Calculated properties

We ran ωB97M-V/SMD//B3LYP-D4 with no outer waters on [Cu(CH5N)(H2O)3]⁺ dissolved in water (roughly seesaw, singlet, ligand bound by 1 amine N; ligand, in any protonation state: methylamine) and found that its net atomic charge of copper from intrinsic atomic orbitals is 0.71 e, its intrinsic atomic orbital charge on the methylamine ligand is 0.14 e, its mean q_IAO per H₂O ligand is 0.05 e and its charge of the most positive hydrogen atom in the intrinsic atomic orbital basis is 0.435 e. We ran r²SCAN on a free-standing 0.96 nm diameter [0001] nanowire of MoP [P-6m2] (16 atoms per repeat, as Mo8P8) and found that its broken-bond fraction of the ideal bulk-truncated structure (bulk bonds ≤ 2.94 Å) is 21 % and its proportion of under-coordinated atoms in the unrelaxed, as-cut geometry is 62 %. When a Be_{Si} center in low quartz (SiO2) (net spin moment: 1 μB for charge -1, 0 μB for charge -2) is calculated with r²SCAN (remark: such energies were too low in their lab check), the vertical photoluminescence energy for electron capture at charge -1 is 3.12 eV, the vertical absorption energy for exciting an electron from the defect at charge -2 to the conduction band is 4.57 eV, the vertical photoluminescence energy for hole capture at charge -2 is 2.04 eV and the vertical optical ionization energy, hole to the valence band, initial charge state -1 is 3.49 eV. We ran detailed balance with unit sticking on optB88-vdW//rev-vdW-DF2 on Ir(hfac)(CO)2 adsorbed on Ir(211) (hfac: hexafluoroacetylacetonate) (remark: the same calculation in rev-vdW-DF2 missed its lab check on binding energies; some starts fell apart, so it may be short-lived) and found that its log10 of the desorption rate constant in s⁻¹ at 200 °C is -25.7, its log10 of the desorption rate constant in s⁻¹ at 300 °C is -18.0 and its log10 of the desorption rate constant in s⁻¹ at 400 °C is -12.7. We ran DD-RSH-CAM on a Ga_{Sb} center in rhombohedral Sb2Te3 [R-3m] and found that its d_min(Ga–Te), q = 0 is 2.78 angstrom, its Ga dopant offset from the lattice site at q = 0 is 0.16 angstrom, its d_min(Ga–Te), q = -2 is 2.97 angstrom and its Ga dopant offset from the lattice site at q = -2 is 0.04 angstrom. We ran optB88-vdW//rev-vdW-DF2 on the reaction Ni(CO)4* → Ni(CO)3* + CO* on Al/Ni-terminated NiAl(110) precovered with 4.3 CO per nm² (0.94 nm² cell) (remark: the same calculation in rev-vdW-DF2 missed its lab check on clean surfaces' barriers) and found that its transition-state destabilisation relative to the clean surface, both energies referenced to the gas (positive = less stable) is -0.03 eV. When SiMe3(OMe) adsorbed on bare α-MoO3(010) (coverage 0.77 per nm², reacted: its Si on 1 O, rearranged, and in the adsorbate 1 Si-C bond opened and 1 C-O bond formed) is calculated with r²SCAN+rVV10 (remark: not checked against measurements; electrons probably enter the slab's conduction band, so it's sensitive to the cell and method; other products may be lower), the E_ads for reactive adsorption from the gas phase (negative if exothermic) is -0.92 eV. We ran transition-state theory on ωB97M-V//PBE0-D3(BJ) on the gas-phase reaction InMe2Cl + H2O → InMeCl(OH) + CH4 (remark: not checked against measurements; the barrier from the reactants' complex may be much higher) and found that its log10 of the pseudo-first-order rate constant in s⁻¹ at 100 Pa of co-reactant and 200 °C is -3.8, its log10 of the pseudo-first-order rate constant in s⁻¹ at 100 Pa of co-reactant and 300 °C is -2.6 and its log10 of the pseudo-first-order rate constant in s⁻¹ at 100 Pa of co-reactant and 400 °C is -1.7. When Ge-O bond breaking by acid hydrolysis (H3O⁺, aqueous) in the GeH2(SiH3)-OH cluster model of SiGe (associative pathway, 3 additional explicit waters, etchant concentration 1 mol/L) is calculated with PBE0-D3(BJ)/SMD//B3LYP-D4 (remark: this method missed its lab check; the change with temperature is unreliable), the log10(k_Eyring/s⁻¹) per bond at 80 °C with 1 mol/L etchant is 6.7 and the log10(k_Eyring/s⁻¹) per bond at 160 °C with 1 mol/L etchant is 6.1. We ran CCSD(T)//ωB97X-D3(BJ) on the bimolecular gas-phase insertion step SiCl2 + ScCl3 → Sc(SiCl3)Cl2 (remark: the same calculation in ωB97M-V missed its lab check on transition metals' reaction enthalpies) and found that its enthalpy of reaction at 298 K is -84.4 kJ/mol. When one H2O molecule in a-Ga2O3 is calculated with r²SCAN+rVV10 (remark: not checked against measurements; a learned potential made the glass; for the intact gas, which may also react with the glass; may be too low, as a cell with no path isn't counted; in some cells the gas reacts beyond the saddle, or one of the path's saddles is unconfirmed, so the barrier may be too low), the barrier to permeation (highest point of the easiest path through the glass, relative to the free gas, median from one cell) is 2.11 eV and the barrier to permeation with zero-point energy (highest point of the easiest path through the glass, relative to the free gas, median from one cell) is 2.24 eV. When aqueous-phase [MoOF2(OH)2]− (distorted trigonal bipyramidal, doublet) is calculated with ωB97M-V/SMD//B3LYP-D4 with no outer waters, the smallest WBI between Mo and a bonded F atom is 0.53, the max Wiberg BO for Mo–F bonds is 0.54, the Mo–O(oxo) WBI is 1.79 and the molybdenum–hydroxo Wiberg bond order (WBO) is 0.70. When the coincidence interface of Al(111) with Ti(0001) (matched at 13:12 surface cells, rotated by 16.1°, Ti strained by 0.2% and 0.2%) is calculated with r²SCAN+rVV10 (remark: the same calculation in r2SCAN missed its lab check; an idealized interface; a lower structure may exist; the misfit has moved into the conductor), the work of adhesion, W_ad is 3.49 J/m² and the work of separation W_sep without interfacial atom transfer is 3.97 J/m². We ran r²SCAN-D4//ωB97X-D3(BJ) on gaseous TiF3 (name: titanium trifluoride) (remark: not checked against measurements) and found that its adiabatic ionization potential is 9.05 eV, its electron affinity (vertical) is 0.75 eV, its adiabatic electron affinity (EA_a) is 0.86 eV and its anion VDE is 1.09 eV. We ran r²SCAN+rVV10 on one Cu atom on free-standing monolayer h-BN with a single B vacancy, at 2% biaxial tension (remark: this method missed its lab check) and found that its binding energy at the global-minimum site with respect to the free atom, positive if bound is 6.67 eV, its E_TS (through-sheet penetration, free atom = 0) is -6.01 eV, its most favourable site energy per Cu atom relative to bulk Cu is -2.53 eV, its ΔE_TS for passing through the sheet (ref. bulk Cu) is -1.88 eV, its most favourable site energy, adatom on the perfect sheet taken as zero is -6.05 eV and its energy at the top of the pass-through path measured from the adatom state on the pristine monolayer is -5.39 eV. When the dissociation of VO2Cl into VO2 and Cl in the gas phase is calculated with CCSD(T)//ωB97X-D3(BJ) (remark: not checked against measurements; some of this molecule's thresholds have a large triples correction), the energy required to break the bond at T = 0 K is 4.54 eV. When the transition state of the gas-phase protolysis TaCl5 + N2H4 → Ta(NH2NH)Cl4 + HCl (singlet path, step 1 of 2) is calculated with ωB97X-D3(BJ), the scissile Ta–Cl bond distance is 3.68 angstrom, the Mayer bond order of the Ta–Cl bond broken in the reaction is 0.13, the scissile H–N bond distance is 1.06 angstrom, the Mayer bond order of the H–N bond broken in the reaction is 0.81, the Ta–N distance (bond formed in the reaction) is 2.19 angstrom and the Ta-N MBO (bond formed on reaction) is 1.21. We ran PBEsol on HSE06 geometries on Ga on N's site in wurtzite GaN [P63mc] (charge +3, spin 1/2, about Cs symmetry, nucleus: Ga with 4 N at 1.92 to 1.96 Å, 4.63 Å from the atom with the most spin, mean of 2 alike) (remark: this charge is never the stable one; the sign means little, as η is near 1) and found that its e²qQ/h for ⁶⁹Ga is 12.1 MHz. We ran PBEsol ΔSCF on r²SCAN+rVV10 geometries on an I atom (in H2ISi; bonded to Si, and to Si of the surface) of reacted SiH2I2 (split into H2ISi (on Ge and Si) and I (on Si)) on clean p(2×2)-reconstructed Si0.5Ge0.5(100) surface with asymmetric dimers (adsorbed at an areal density of 0.82/nm²) (remark: its lab check passed, but had no case like this; one random arrangement of the alloy; other products may be lower) and found that its E_B(I 3d5/2) (adsorbate-free surface E_vac = 0, calibrated to one experimental line) is 625.56 eV. When the sublimation 2 ZrF4(s) → Zr2F8(g) (framework structure, space group P42/m, 8 formula units per primitive cell) is calculated with PBE0-D4//rev-vdW-DF2 (remark: the same calculation in rev-vdW-DF2 missed its lab check on differences between like compounds), the sublimation energy excluding zero-point and thermal contributions is 324.3 kJ/mol and the sublimation enthalpy ΔH_sub at 298 K is 320.3 kJ/mol. We ran HSE06-D3//r²SCAN+rVV10 on atomic N adsorbed on chlorinated rutile TiO2(110), with 2.6 terminal Cl and 2.6 bridging Cl per nm² (coverage 0.87 per nm², reacted: NCl (with Cl from the surface, on Ti)) (remark: not checked against measurements; depends on the slab's thickness; other products may be lower) and found that its E_ads for reactive adsorption from the gas phase (negative if exothermic) is -1.83 eV. When the gas-phase reaction AlMe2(NiPr2) → AlMe2(NHiPr) + propene is calculated with transition-state theory on CCSD(T)//PBE0-D3(BJ) (remark: not checked against measurements), the base-10 logarithm of the high-pressure limiting rate constant (in s⁻¹) at 200 °C is -18.2, the base-10 logarithm of the high-pressure limiting rate constant (in s⁻¹) at 300 °C is -12.7 and the base-10 logarithm of the high-pressure limiting rate constant (in s⁻¹) at 400 °C is -8.8. We ran PBEsol on random substitution of silicon by titanium in orthorhombic TiSi2 [Fddd] (6.2 defects per 100 lattice sites, i.e. 9% of the Si sublattice) and found that its Fermi-level DOS per atom is 0.53 states/(eV atom). When an isolated Zr⁰–Tc⁰ atom pair (lowest-energy electronic solution found, classical scattering integral over the repulsive part of the pair potential, Zr impact on Tc at rest, energy as E_lab) is calculated with scalar-relativistic r²SCAN (remark: not checked against measurements), the nuclear stopping cross section per target atom at a projectile energy of 193 eV is 422 eV Å², the nuclear stopping cross section per target atom at a projectile energy of 580 eV is 860 eV Å², the nuclear stopping cross section per target atom at a projectile energy of 1932 eV is 1660 eV Å² and the nuclear stopping cross section per target atom at a projectile energy of 5795 eV is 2610 eV Å². When SiF2CH3 adspecies on the Si termination of Mo3Si(110) is calculated with rev-vdW-DF2 (remark: this method missed its lab check), the reaction energy of formation from gaseous CH4, SiH4, HF and H2 is -3.03 eV. When antipolar orthorhombic (Pbca) HfO2 co-doped with 3.12 cat.% Al and 3.12 cat.% Ta (stress-free, Hf30AlTaO64 SQS supercell, one configuration) is calculated with HSE06 on r²SCAN+rVV10 geometries (remark: not checked against measurements), the total energy difference with respect to the polar Pca2_1 polymorph is -6.6 meV per formula unit. We ran HSE06 on B on C's site next to interstitial F in 4H-SiC [P63mc] (in its lowest form at each charge) (remark: not checked against measurements) and found that its formation energy change ΔE_form of the defect in charge state 0 for a -1.5% hydrostatic change in cell volume is 313 meV, its formation energy change ΔE_form of the defect in charge state 0 for a +1.5% hydrostatic change in cell volume is -307 meV, its change in defect formation energy at -2% biaxial strain in the (001) plane for charge state 0 is 400 meV, its change in defect formation energy at +2% biaxial strain in the (001) plane for charge state 0 is -395 meV, its formation energy at -1% strain under [100] uniaxial stress relative to the unstrained crystal, charge state 0, energetically most favourable orientation is 74 meV and its formation energy at +1% strain under [100] uniaxial stress relative to the unstrained crystal, charge state 0, energetically most favourable orientation is -88 meV. When Ti on Li's site in ferroelectric LiTaO3 [R3c] (with the pure elements as reservoirs) is calculated with r²SCAN with HSE06 band edges (remark: not checked against measurements), the defect formation energy at mid-gap is -3.71 eV and the most stable charge state with the Fermi level at midgap is 3 e. When the gas-phase dissociative electron attachment e⁻ + VO2Br → VO2 + Br⁻ is calculated with PBE0-D3(BJ)//ωB97X-D3(BJ) (remark: not checked against measurements), the 0 K thermochemical threshold energy is 0.29 eV. When outward oxygen transport at the (111)-oriented rhodium surface (most weakly bound atom of a 10.6 atoms/nm² O adlayer (6 per cell), the rest remaining adsorbed, from its most stable site at a depth of 2.15–4.3 Å to its most stable subsurface site within 2.15 Å of the surface) is calculated with rev-vdW-DF2 + harmonic transition-state theory (remark: not checked against measurements), the common logarithm of the first-order rate constant (s⁻¹) at 200 °C is -3.2, the common logarithm of the first-order rate constant (s⁻¹) at 300 °C is -0.4 and the common logarithm of the first-order rate constant (s⁻¹) at 400 °C is 1.6. We ran transition-state theory on PBE0-D3(BJ) on the gas-phase reaction GaCl2(OiPr) → GaHCl2 + Me2CO (remark: not checked against measurements) and found that its base-10 logarithm of the high-pressure limiting rate constant (in s⁻¹) at 200 °C is 0.1, its base-10 logarithm of the high-pressure limiting rate constant (in s⁻¹) at 300 °C is 2.3 and its base-10 logarithm of the high-pressure limiting rate constant (in s⁻¹) at 400 °C is 4.0. We ran r²SCAN+rVV10 on a polar tetragonal (P4mm) BaTiO3(001) slab between the (001) faces of two short-circuited gold electrodes (16 cation planes thick, ending in TiO2 below and BaO above, fcc Au strained to fit the film, abrupt single-domain model, polarized toward the top interface) (remark: not checked against measurements; a band edge is near the Fermi level in r2SCAN+rVV10, so carriers may spill into the film) and found that its out-of-plane polarization of the mid-film structure, evaluated at zero field is 35.3 μC/cm².